First-principles data

compound & case & method & result \\
\hline
first intermediate in the aqueous cleavage of the Ge-O bond of Ge(OH)3-OSiH3 (a cluster model of SiGe's oxide) by acid hydrolysis with H3O⁺ & 2 further explicit waters, etchant at 1 mol/L, associative path; at this point: adduct & ωB97M-V/SMD//B3LYP-D4 & Ge(central)–O(leaving) Wiberg index 0.67; partial charge on the central Ge from IAO population analysis 1.76 e; intrinsic atomic orbital (IAO) charge of the departing oxygen -1.00 e \\
second activated complex formed as water breaks the Ge–O bond of Ge(OGeH3)2(OH)-OGeH3 (a cluster mimicking GeO2) in an aqueous medium & 3 further explicit waters, in pure water, associative path; at this point: Ge-O breaks & ωB97M-V/SMD//B3LYP-D4 & Ge(central)–O(leaving) Wiberg index 0.17; partial charge on the central Ge from IAO population analysis 1.72 e; intrinsic atomic orbital (IAO) charge of the departing oxygen -0.82 e \\
first transition state in the aqueous cleavage of the Ge-O bond of GeH3-OH by water & 3 further explicit waters, in pure water, associative path; at this point: Ge-O forms and 2 H transfers & ωB97M-V/SMD//B3LYP-D4 & Ge(central)–O(leaving) Wiberg index 0.53; partial charge on the central Ge from IAO population analysis 0.80 e; intrinsic atomic orbital (IAO) charge of the departing oxygen -0.73 e; Wiberg bond order (WBO) of the forming germanium–oxygen bond 0.17 \\
fifth transition state in the aqueous cleavage of the Ge-O bond of Ge(OH)3-OGe(OH)3 (a cluster model of GeO2) by oxalic acid & 3 further explicit waters, etchant at 1 mol/L, associative path; at this point: 2 H transfers & ωB97M-V/SMD//B3LYP-D4 & Ge(central)–O(leaving) Wiberg index 0.34; partial charge on the central Ge from IAO population analysis 1.70 e; intrinsic atomic orbital (IAO) charge of the departing oxygen -0.79 e \\
the intermediate in the aqueous cleavage of the Ge-O bond of GeH2(GeH3)-OH (a cluster model of germanium) by water & 3 further explicit waters, in pure water, associative path; at this point: adduct & ωB97M-V/SMD//B3LYP-D4 & Ge(central)–O(leaving) Wiberg index 0.34; partial charge on the central Ge from IAO population analysis 0.64 e; intrinsic atomic orbital (IAO) charge of the departing oxygen -0.72 e \\
Ge(OH)3-OGe(OH)3 cluster model of GeO2 at the second transition state of Ge–O cleavage by F⁻(aq) & 2 further explicit waters, etchant at 1 mol/L, associative path; at this point: Ge-O breaks & ωB97M-V/SMD//B3LYP-D4 & Ge(central)–O(leaving) Wiberg index 0.12; partial charge on the central Ge from IAO population analysis 1.80 e; intrinsic atomic orbital (IAO) charge of the departing oxygen -1.01 e \\
second transition state in the aqueous cleavage of the Ge-O bond of Ge(OH)3-OH by water & 3 further explicit waters, in pure water, associative path; at this point: 2 H transfers & ωB97M-V/SMD//B3LYP-D4 & Ge(central)–O(leaving) Wiberg index 0.64; partial charge on the central Ge from IAO population analysis 1.72 e; intrinsic atomic orbital (IAO) charge of the departing oxygen -0.85 e \\
intermediate in the aqueous cleavage of the Ge-O bond of GeH(GeH3)2-OH (a cluster model of germanium) by OH⁻ & 3 further explicit waters, etchant at 1 mol/L, associative path; at this point: adduct & ωB97M-V/SMD//B3LYP-D4 & Ge(central)–O(leaving) Wiberg index 0.42; partial charge on the central Ge from IAO population analysis 0.59 e; intrinsic atomic orbital (IAO) charge of the departing oxygen -0.93 e \\